Calculated properties

| Formula | Space group | Method | net magnetic moment μ [μB/atom] |
|---|---|---|---|
| K2AmTe3O12 | R-3m | r2SCAN | 0.00 |
| CoO6SeSr | C2 | r²SCAN+U | 0.11 |
| t-LiMnO2 | - | r²SCAN+U | 0.00 |
| CuGdRbSe3 | Cmcm | r²SCAN+rVV10 | 0.00 |
| NiO4Rh | Cmmm | r²SCAN+U | 0.01 |
| FeNiP | P-62m | r2SCAN | 0.00 |
| Fe5Ga | C2/m | r2SCAN | 2.10 |
| Bi2CuVO7 | P-1 | r²SCAN+U | 0.00 |
| Hf4TiZn3 | P4/mmm | r2SCAN | 0.00 |
| PPa4SSe2 | P2/m | r2SCAN | 0.26 |
| KCdPuBr6 | P-31c | r²SCAN+U | 0.56 |
| CrF6In2K | Pnnm | r²SCAN+U | 0.30 |
| Fe4Ir15V | P4/mmm | r2SCAN | 0.00 |
| Ba3BiO9Pd2 | C2/c | r2SCAN | 0.00 |
| O3-CrNaO2 | - | r²SCAN+U | 0.00 |
| Nb2Se8TaV | R3m | r²SCAN+rVV10 | 0.30 |
| MgNiAu2O6 | C2/c | r²SCAN+U | 0.00 |
| Ag2Ni2O6Te | C2/m | r²SCAN+U | 0.00 |
| PdTi3Zn2 | Pmmm | r2SCAN | 0.00 |
| Br6Cu2K2Mn | C2/m | r²SCAN+U+rVV10 | 0.00 |
| LiCaWF8 | I-4 | r²SCAN+U | 0.09 |
| Al5Fe4Zn | Pmmm | r2SCAN | 0.00 |
| NaCaCuF6 | P-31c | r2SCAN | 0.22 |
| La2Co15Cu2 | R-3m | r2SCAN | 1.33 |
| AsCrTi | P-62m | r2SCAN | 0.70 |
| Fe5GaHf6 | Immm | r2SCAN | 0.00 |
| Ba3NiO9RuSb | P-3m1 | r²SCAN+U | 0.00 |
| BaLa7Mn8O24 | Pm-3m | r²SCAN+U | 0.78 |
| Co2RhIr | I-4m2 | r2SCAN | 1.06 |
| AsCeOSe2 | P2_1/m | r2SCAN | 0.16 |
| As2GdK2O8Rb | P-3m1 | r2SCAN | 0.50 |
| Ag2CuO7P2 | C2/c | r²SCAN+U | 0.00 |